Computed values

| Compound | Symmetry | Theory | Result |
|---|---|---|---|
| CH6N6O5 | P-1 | r²SCAN+rVV10 | stiffness matrix element C24 5.0 GPa; stiffness matrix element C25 1.7 GPa; stiffness matrix element C26 2.1 GPa; stiffness matrix element C34 -0.2 GPa; stiffness matrix element C35 -0.7 GPa; stiffness matrix element C36 -2.7 GPa |
| orthorhombic Ba3Sr3Ca2 | Immm | r2SCAN | closest Ba–Ca contact distance 4.13 angstrom; closest Sr–Ca contact distance 4.13 angstrom; closest Ba–Sr contact distance 4.34 angstrom |
| monoclinic Ca2PdSi | P21/m | r2SCAN | real part of the relative permittivity at 633 nm -0.67; imaginary permittivity ε″ at 633 nm 13 |
| hexagonal Ni2SnTe2 | P63/mmc | r²SCAN+rVV10 | average Ni Bader charge -0.19 e; average Sn Bader charge 0.57 e; average Te Bader charge -0.09 e |
| YSc | Pmma | r2SCAN | electric field gradient Vzz at Y -0.91 ×10²¹ V/m²; Y quadrupolar asymmetry parameter ηQ 0.46; electric field gradient Vzz at Sc -0.03 ×10²¹ V/m² |
| CaAgSi2 | Pnma | r2SCAN | imaginary part of the interband dielectric function at 3 eV 15; imaginary part of the interband dielectric function at 5 eV 7.5 |
| rhombohedral Cs2LaCu3F12 | R-3m | r2SCAN | n(Cs 5p) per atom summed over filled states 6.0; mean energy of the filled cesium 5p states measured from the Fermi level -6.78 eV; n(La 5d) per atom summed over filled states 0.9; mean energy of the filled lanthanum 5d states measured from the Fermi level -4.85 eV; n(La 4f) per atom summed over filled states 0.2; mean energy of the filled lanthanum 4f states measured from the Fermi level -3.92 eV |
| cubic Fe3Si | Pm-3m | r2SCAN | reflectance at 450 nm 52 %; reflectance at 550 nm 65 %; reflectance at 633 nm 64 %; reflectance at 650 nm 63 % |
| monoclinic La2CoRu | P21/m | r2SCAN | average volume of lanthanum atoms by Bader partitioning 25.4 Å³; average volume of cobalt atoms by Bader partitioning 21.4 Å³; average volume of ruthenium atoms by Bader partitioning 27.1 Å³ |
| Ag6GaSn | P4/mmm | r2SCAN | imaginary part of the interband dielectric function at 0.5 eV 70; imaginary part of the interband dielectric function at 0.75 eV 34; imaginary part of the interband dielectric function at 1 eV 33; imaginary part of the interband dielectric function at 1.25 eV 20; imaginary part of the interband dielectric function at 1.5 eV 13; imaginary part of the interband dielectric function at 2 eV 4.3 |
| WSeS | P-3m1 | r²SCAN+rVV10 | B0 56 GPa |
| rhombohedral BaRh2IrGa4 | R-3m | r2SCAN | n(Ba 5p) per atom summed over filled states 5.9; mean energy of the filled barium 5p states measured from the Fermi level -13.62 eV; n(Rh 4d) per atom summed over filled states 8.4; mean energy of the filled rhodium 4d states measured from the Fermi level -2.53 eV; n(Ir 5d) per atom summed over filled states 8.1; mean energy of the filled iridium 5d states measured from the Fermi level -3.16 eV |